Sc-doped layered hexagonal GaN (8.33% of cation sites, layers held flat) (σ = 0, single SQS configuration, Ga₄₄Sc₄N₄₈) was studied in HSE06 on r2SCAN+rVV10 geometries (remark: not checked against measurements), where its energy relative to the wurtzite phase equals 413.8 meV per formula unit.
Within PBE0-D3(BJ)//ωB97X-D3(BJ), the gas-phase dissociative ionization e⁻ + Al(vinyl)Cl2 → AlCl2⁺ + C2H3 + 2 e⁻ (remark: not checked against measurements) is found to have a thermochemical threshold energy at 0 K of 11.70 eV.
Within DFT-HSE06, an O atom (bonded to 2 Si at 1.62 Å with an angle of 135°; 2.0 Å from the defect's centre; 3.0 Å into the amorphous SiO2 from the interface) at a Si dangling bond (backed by three O) with added F (charge 0; 3.9 Å into the amorphous SiO2 from the interface) in a stack of SiO₂/Si(001) (model 3) (remark: one small model of the interface) is found to have an intrinsic-atomic-orbital (IAO) charge of O (ground state) of -0.92 e.
A C atom (bonded to H and 2 C; C-C 1.39 Å; the lower in binding energy of 2 such) of gaseous benzenethiol (PhSH) (isolated-molecule calculation) was studied in r2SCAN ΔSCF on r2SCAN+rVV10 geometries, where its core-level C 1s binding energy (from the vacuum level, calibrated to one measured line) equals 290.09 eV, its core-level C 1s binding-energy shift (relative to C bonded to 4 H in gaseous CH4) equals -0.75 eV, its initial-state part of the C 1s shift (relative to C bonded to 4 H in gaseous CH4) equals 0.78 eV and its final-state (screening) part of the C 1s shift (relative to C bonded to 4 H in gaseous CH4) equals -1.53 eV.
The Zn_Mo defect in 3R-MoS₂ (each chemical potential set to the energy per atom of the pure element) was studied in rev-vdW-DF2 with HSE06 band edges (remark: not checked against measurements), where its formation energy with Fermi level in mid gap equals 5.01 eV and its most stable charge with Fermi level in mid gap equals -1 e.
Within RPBE//rev-vdW-DF2, the elementary step MoO₂Br₂* + * → MoOBr₂* + O* on Mo₃Si(110) with Si termination (remark: it probably has a faster way to split) is found to have an activation barrier from the adsorbed reactant of 0.71 eV and an energy of the transition state relative to the gas-phase reactant of -0.62 eV.
Within DFT-HSE06, V_Zn-Al_Zn in wurtzite ZnO (charge +1, spin 1, about Cs symmetry, nucleus: O with 4 Zn at 1.95 to 1.99 Å, 3.02 Å from the atom with the most spin, mean of 2 alike) is found to have an isotropic ¹⁷O hyperfine coupling a of -2.24 MHz, an axial ¹⁷O hyperfine coupling b (A∥ = a + 2b) of -3.16 MHz, a quadrupole coupling eQVzz/h of ¹⁷O of -0.70 MHz, a field-gradient asymmetry η of 0.29, a net spin on the atom (in its Voronoi cell) of 0.034 electrons and a net s spin on the atom (in its PAW sphere) of 0.001 electrons.
the gas-phase protolysis Hf(CH3O)4 + HCl → Hf(CH3O)3Cl + CH3OH was studied in ωB97X-D3(BJ), where its Hf-Cl distance (new bond in the first product) equals 2.38 Å, its Hf-Cl Mayer bond order (new bond in the first product) equals 0.97, its Hirshfeld charge on the Hf in the first product equals 0.82 e, its H-O distance (new bond in the second product) equals 0.96 Å and its H-O Mayer bond order (new bond in the second product) equals 0.98.
Within LAK ΔSCF on r2SCAN geometries, a Zn atom (neighbours O at 1.86, 1.92 and 1.93 Å; nearest metal Zn at 3.06 Å) in amorphous InGaZnO4 of low density (5.24 g/cm³) (defect-free, quenched sample 1) (remark: not checked against measurements; a learned potential made the glass) is found to have a core-level Zn 2p binding-energy shift (relative to its element's mean in the defect-free film) of 0.62 eV.
Within DFT-r2SCAN, the N_O defect in baddeleyite-type HfO₂ (3-fold Hf-coordinated O site, mean distance 2.08 Å, total magnetic moment 1 μB for q = +4 and 0 μB for q = +3, metastable configuration for q = +4) (remark: it has rearranged away from the named sites; one charge is never the lowest (negative U); such energies were too low in their lab check) is found to have a vertical emission energy if radiative (electron capture at charge +4) of 2.87 eV.
Within r2SCAN-D4//PBE0-D3(BJ), the gas-phase reaction InMe2(OSiMe3) → InMe2 + OSiMe3 (remark: not checked against measurements) is found to have a bond dissociation enthalpy at 298 K of 387.7 kJ/mol.
Within optB88-vdW//r2SCAN+rVV10, methoxo(methyl)bis(methylcyclopentadienyl)hafnium adsorbed on a full inhibitor layer of butylphosphonic acid (bound by BuPO3H2 → PC4H10O3* + ½ H2; 5.7 per nm²), less one molecule per cell, on clean ruthenium (0001) surface (1.57 nm² supercell) (remark: not checked against measurements; includes a rearrangement of the surface; the reference layer relaxed to a lower form) is found to have a molecular adsorption energy (negative if bound) of -1.09 eV.
cubic MgO in Fm3̄m, #225 (under (111)[11̄0] shear, all other stress components relaxed) was studied in DFT-r2SCAN, where its volume change (at 1.4% shear strain) equals 0.0 %, its volume change (at 3.5% shear strain) equals 0.2 %, its volume change (at 7% shear strain) equals 0.6 %, its volume change (at 10.5% shear strain) equals 1.4 % and its volume change (at 14% shear strain) equals 2.5 %.
The Nᵢ defect in polar orthorhombic ZrO₂ (each chemical potential set to the energy per atom of the pure element) was studied in r2SCAN with HSE06 band edges (remark: a lower state may be missing; not checked against measurements), where its formation energy with Fermi level in mid gap equals 4.44 eV and its most stable charge with Fermi level in mid gap equals -1 e.
indium-doped ZrO₂ in the polar Pca2_1 phase, In on 6.25% of cation sites with compensating V_O on 1.56% of O sites ((111) film, -2% epitaxial strain, one Zr₃₀In₂O₆₃ SQS supercell) was studied in r2SCAN+rVV10 (remark: not checked against measurements), where its calculated band gap (counting any defect levels) equals 3.9 eV.
an adlayer of NO on N/Ti-terminated TiN(100) (1.07 nm² cell) was studied in r2SCAN+rVV10//rev-vdW-DF2 (remark: not checked against measurements), where its mean adsorption energy per adsorbate (negative if bound) (0.9 per nm²) equals -2.07 eV, its mean adsorption energy per adsorbate (negative if bound) (3.7 per nm²) equals -1.63 eV, its mean adsorption energy per adsorbate (negative if bound) (7.5 per nm²) equals -1.61 eV, its mean adsorption energy per adsorbate (negative if bound) (9.3 per nm²) equals -1.59 eV, its mean adsorption energy per adsorbate (negative if bound) (11.2 per nm²) equals -1.60 eV and its mean adsorption energy per adsorbate (negative if bound) (15.8 per nm²) equals -1.34 eV.
Within CCSD(T)//ωB97X-D3(BJ), the dipolar dissociation (DD) channel e⁻ + TiF₃Cl → F⁻ + [TiF₂Cl]⁺ + e⁻ (gas phase) (remark: not checked against measurements; some of this molecule's thresholds have a large triples correction) is found to have a thermochemical threshold energy at 0 K of 11.56 eV.
a CO overlayer on the Si-terminated (011) face of IrSi (b < a < c axis setting) (surface cell area 1.57 nm²) was studied in optB88-vdW//rev-vdW-DF2 (remark: not checked against measurements; lies above a mixture of thinner and denser layers in rev-vdW-DF2), where its mean adsorption energy per adsorbate (negative if bound) (6.4 per nm²) equals -1.25 eV and its mean adsorption energy per adsorbate (negative if bound) (7.6 per nm²) equals -1.15 eV.
Within r2SCAN+rVV10 on r2SCAN geometries, one impact of a neutral 12 eV He atom on bare silicon (100) with p(2×2) dimer buckling (incident along the normal, on a line that passes 1.79 Å from Si at the top and 0.84 Å from Si 1.4 Å below the top, slab at 0 K, at the moment of the greatest force on the projectile) (remark: not checked against measurements; one trajectory, not a mean) is found to have a potential energy (relative to the slab at rest and the projectile far away) of 5.95 eV.
A C atom (in C3H7O2Si; bonded to H and 2 O) of the adsorbed product of the step O-SiMe2(NMe2)* + HCOOH → O-SiMe2(O2CH)* + HNMe2 (earlier: SiMe2(NMe2)2 binds at O-H and loses NMe2 as HNMe2) on α-cristobalite SiO2(101) with 4.9 single silanols per nm² (coverage 0.61 per nm²) was studied in r2SCAN ΔSCF on r2SCAN+rVV10 geometries (remark: its lab check passed, but had no case like this; the product may have lower forms; less sure, as electrons probably drifted into a level that the hole pulls down), where its core-level C 1s binding energy (from the vacuum level of the adsorbate-free surface, calibrated to one measured line) equals 295.54 eV.
the aqueous conversion of [TiO(H2PO4)(H2O)4]⁺ (distorted octahedral, singlet, ligand bound by 1 phosphoryl O, protonated at phosphoryl O ×2) to [TiO(H2PO4)(H2O)3]⁺ (square pyramidal, singlet, ligand bound by 1 phosphoryl O, protonated at phosphoryl O ×2) (balanced by liquid water; ligand, in any protonation state: phosphate) was studied in PBE0-D3(BJ)/SMD//B3LYP-D4 with no outer waters (remark: not checked against measurements), where its standard Gibbs energy change at 25 °C equals 4.2 kJ/mol.
Within PBE0-D3(BJ)//ωB97X-D3(BJ), the gas-phase dissociative ionization e⁻ + OiPr → iPr⁺ + O + 2 e⁻ (parent molecule: isopropoxyl radical) (remark: not checked against measurements) is found to have a thermochemical threshold energy at 0 K of 11.26 eV.
[Sc(H₂O)₇]^3+ + C₂O₄^2- = [Sc(C₂O₄)(H₂O)₅]^+ + 2 H₂O (aqueous) (ligand, in any protonation state: oxalate) was studied in ωB97M-V/SMD//B3LYP-D4 with no outer waters (remark: this method missed its lab check; the method's mean absolute error on like measurements is 8.1 log units), where its log10 of the binding constant at 25 °C equals 21.8 and its standard Gibbs energy of reaction at 25 °C equals -124.5 kJ/mol.
free-standing TiO₂ in the rutile structure (P42/mnm, (001) slab, thickness = 10 cation layers) ((2×2) cell, 4 NH₃(ads)/84 Å² on each side) was studied in r2SCAN on r2SCAN+rVV10 geometries (remark: not checked against measurements), where its surface energy (mean of both faces, relative to the crystal and free NH3 at 0 K) equals 0.6 J/m2 and its energy change from the bare film (per NH3 taken up, negative if favorable) equals -1.084 eV.